{"formula": "substrate-free alpha-Al2O3 film (R-3c corundum) with (10-10) orientation and 12 layers of cations", "case": "indexed on a 4.8 × 4.8 × 13.0 Å cell, bare", "xc": "r²SCAN+rVV10", "remark": "not checked against measurements", "surface stress along the cell's 4.75 Å edge (positive if tensile) [N/m]": 2.94, "surface stress perpendicular to the cell's 4.75 Å edge (positive if tensile) [N/m]": 4.77, "magnitude of the shear surface stress along the cell's 4.75 Å edge [N/m]": 0.00}
{"formula": "substitutional N atom occupying the O site at the (011) wall between head-to-tail 90° domains in polar orthorhombic HfO2 (Pca21)", "case": "a twin that exchanges b and c, by the operation (a,c,b), charge -1, defect at (0.25, 0.75, 0.75) of the non-polar parent's cell, 3-fold O site, one defect per 74 Å² of wall, wall moving with oxygen staying in its cation tetrahedron", "xc": "r²SCAN+rVV10", "remark": "not checked against measurements", "barrier for the same area of wall without the defect [eV]": 0.069}
{"formula": "amorphous GeS2", "case": "one He atom, at one cell's bottleneck, centred 2.49 Å from the nearest atom of the undisturbed glass, closest contact He to S 2.69 Å, at the transition state", "xc": "r²SCAN+rVV10", "remark": "a learned potential made the glass", "Bader charge of He [e]": -0.03, "largest displacement of an atom of the glass [Å]": 0.25, "strain energy of the glass [eV]": 0.07}
{"formula": "amorphous InGaZnO4 of low density (4.75 g/cm³)", "case": "In atom (bonded to 6 O; 3.62 Å from the defect) at an O vacancy holding one H (charge +1; as H on metal; the missing O was bonded to 1 In, 1 Ga and 2 Zn; nearest metals Zn at 1.7 Å, Zn at 1.9 Å, Ga at 2.2 Å, In at 2.5 Å and Zn at 3.1 Å)", "xc": "r²SCAN", "remark": "not checked against measurements; a learned potential made the glass; without the cell's charged background, about 0.2 eV higher per unit of positive charge; with the core hole its sign may differ", "initial-state In 1s binding-energy shift (relative to its element's mean in the defect-free film) [eV]": 0.22, "initial-state In 1s binding-energy shift (relative to the same atom without the defect) [eV]": 0.01}
{"formula": "Si(100)-(2×1):H with one H per dimer atom", "case": "reaction Si-H* + HfCl4 → Si-Cl* + HfHCl3 at a full inhibitor layer of butylphosphonic acid (bound by BuPO3H2 + H* → PC4H10O3* + H2; 5.1 per nm²), 1.18 nm² cell", "xc": "ωB97M-V//r²SCAN+rVV10", "remark": "not checked against measurements", "reaction energy (from the separated reactants to the separated products) [eV]": 2.37}
{"formula": "amorphous In-Ga-Zn oxide (In:Ga:Zn = 1:2:1)", "case": "O atom (bonded to 2 In and 1 Ga at 1.90 to 2.18 Å), defect-free, quenched sample 2", "xc": "r²SCAN", "remark": "such values missed their lab check; a learned potential made the glass", "quadrupole coupling C_Q of ¹⁷O [MHz]": 3.79, "field-gradient asymmetry η": 0.58}
{"formula": "Ta3Ga2", "sg": "P4/mbm", "case": "r2SCAN structure", "xc": "LAK + Boltzmann transport with a constant mean free path", "remark": "the same calculation in r2SCAN missed its lab check; so anisotropic that a polycrystal's value can lie far from the mean", "apparent carrier density from the size of the mean Hall coefficient at 295 K [×10²² cm⁻³]": 2.44, "Hall mobility at 295 K per nm of mean free path [cm²/(V s)]": 1.35}
{"formula": "clean (10-10) surface of GaN", "case": "C atom (in C5H7O2; bonded to 3 H and C; one of 2 alike) of reacted acetylacetone (enol) (split into C5H7O2 (on Ga) and H (on N)), coverage 1.01 per nm²", "xc": "r²SCAN+rVV10", "remark": "other products may be lower", "bond length C-H [Å]": 1.09, "bond length C-C [Å]": 1.50, "height above the adsorbate-free surface's top heavy atom [Å]": 3.1}